Simulation summary

Sc3Al3SiN5 in Cm, #8 (middle pair) was studied in hybrid DFT (HSE06), where its theoretical gap between filled and empty levels equals 0.000 eV.
Within DFT (r2SCAN), SrIn5 in P6/mmm is found to have a lattice constant a of 5.206 Å, a lattice constant c of 7.092 Å, a density of 6.602 g/cm³, a mean distance to the nearest neighbour of 3.161 Å and a shortest distance between two atoms of 3.005 Å.
A substitutional titanium impurity at the zirconium site in ZrInSb2 in Amm2, #38 (1 in 6) was studied in r²SCAN+rVV10, where its density of states within about 0.4 eV of the Fermi level equals 0.343 states/eV per atom.
Within hybrid DFT (HSE06), the (10-10) surface of HfPdAs in P-62m (11.5 Å film) is found to have a density of states within about 0.2 eV of the Fermi level of 0.415 states/eV per atom.
Within r²SCAN+SOC, a neutral native sulfur interstitial in Y2SiS in I4_1/amd, #141 (32-atom cell, from the pure elements) (remark: doubtful: it includes the strain energy of another functional's geometry) is found to have a formation energy of 0.38 eV.
Within hybrid DFT (HSE06), a neutral vacancy on the zinc sublattice in Y2ZnMnO6 in C2/m, #12 (40-atom cell) is found to have a theoretical widest gap near the Fermi level of 3.007 eV, a theoretical gap between filled and empty levels of 0.000 eV, a net spin moment of the cell of 10 μB and a largest spin moment on one atom of 2.745 μB.
Cr2TaNbC4(11-20) in R-3m, #166 (6.1 Å film) was studied in HISS, where its theoretical band gap equals 0.00 eV.
Within PBE0, a neutral vacancy on the selenium sublattice in Pb6S3Se2Te in P-3m1, #164 (36-atom cell) is found to have a theoretical widest gap near the Fermi level of 1.359 eV and a theoretical gap between filled and empty levels of 1.359 eV.
Ta3Pt in Pm-3n, #223 was studied in SCAN, where its formation energy equals -0.58 eV/atom.
Within hybrid DFT (HSE06), SrCa2Ga(110) in P4/mmm, #123 (10.6 Å film) is found to have a work function of 2.72 eV.
Zr3TiSe2Te6 in P2/m was studied in r²SCAN+D3(BJ), where its mean spacing of the layers equals 6.620 Å.
ScZr2Co(001) in Pnma, #62 (8.5 Å film) was studied in r²SCAN+rVV10, where its density of states within about 0.2 eV of the Fermi level equals 1.319 states/eV per atom.
Within rev-vdW-DF2, a substitutional niobium impurity at the silicon site (site 2 of 2) in SiSe2 in P2_1/c, #14 (1 in 8) is found to have a theoretical gap between filled and empty levels of 0.260 eV.
Within DFT (r2SCAN), Hf2As in P4/nmm (remark: doubtful) is found to have a density of states within about 0.4 eV of the Fermi level of 0.482 states/eV per atom.
InFeTa2O8 in Cm was studied in DFT-PBEsol, where its formation energy equals -2.28 eV/atom.
Within DFT-PBEsol, a neutral vacancy on the silver sublattice (site 1 of 2) in MgAg6Bi in P-6m2, #187 (24-atom cell) is found to have a density of states within about 0.4 eV of the Fermi level of 0.338 states/eV per atom.
CuBSTe in I212121 was studied in hybrid DFT (HSE06), where its volume equals 17.7 Å³/atom.
Within DFT-PBEsol, a substitutional silver impurity at the palladium site (site 1 of 2) in TiAl3-type Pd3In (1 in 24) is found to have a substitution energy of 0.15 eV.
A neutral Bi vacancy in Sc2Cu2Bi in P4/mbm (30-atom cell) was studied in vdW-DF-cx, where its density of states within about 0.4 eV of the Fermi level equals 0.667 states/eV per atom.
Within HISS, TiTa2VC3 in R3m, #160 is found to have a density of states within about 0.4 eV of the Fermi level of 0.400 states/eV per atom.
A substitutional zinc impurity at the gallium site in Sr3Ga2As4 in C2/m, #12 (1 in 6) was studied in AM05, where its density of states within about 0.4 eV of the Fermi level equals 0.242 states/eV per atom.
Within DFT (r2SCAN), Ca2Pt2Cd(010) in Immm, #71 (11.6 Å film) is found to have a theoretical band gap of 0.00 eV.
Within DFT (r2SCAN), Cu2HgSiS4 in I-42m, #121 is found to have an electron effective mass of 0.18 m_e.
In2Al2Ga2Te5Se in Cm, #8 was studied in r²SCAN0, where its theoretical band gap equals 2.55 eV.